Calculated properties

DFT-r2SCAN gives SrMgZnGe2 in I-4m2 a formation energy per atom of -0.47 eV per atom.
PET-OMat-S (machine-learned potential) predicts that NaIn2I3 in Immm has a formation energy per atom of -0.84 eV per atom.
MACE-MPA-0+D3(BJ) (machine-learned potential) predicts that Sb2GeO5 in Cmc21 has a formation energy per atom of -1.63 eV per atom.
PET-MAD-S 1.6 (machine-learned potential) predicts that AuCa₂Ge₂ in #12 has a formation energy per atom of -0.75 eV per atom.
vdW-DF-C09 predicts that Zn₃Zr₂Hf in #123 (remark: doubtful: it includes the strain energy of another functional's geometry) has a formation energy per atom of -0.23 eV per atom.
DFT (LDA) predicts that In₂Pd₃Sb in #63 (remark: doubtful: it includes the strain energy of another functional's geometry) has a formation energy per atom of -0.42 eV per atom.
PET-OMat-S (machine-learned potential) gives GaZr₄PN₂ in #187 a formation energy per atom of -1.35 eV per atom.
WC predicts that Ni₄PdS₈ in #216 (remark: doubtful: it includes the strain energy of another functional's geometry) has a formation energy per atom of -0.40 eV per atom.
DFT (LDA) gives Sr₃BaSi₆ in #38 (remark: doubtful: it includes the strain energy of another functional's geometry) a formation energy per atom of -0.53 eV per atom.
SG4 predicts that Nb₃Ti₃GeSi₂ in #189 (remark: doubtful: it includes the strain energy of another functional's geometry) has a formation energy per atom of -0.73 eV per atom.
WC predicts that Zn₄HgTe₅ in #119 (remark: doubtful: it includes the strain energy of another functional's geometry) has a formation energy per atom of -0.25 eV per atom.
PET-OMat-S (machine-learned potential) predicts that Mn7As2P2 in Amm2 has a formation energy per atom of -0.34 eV per atom.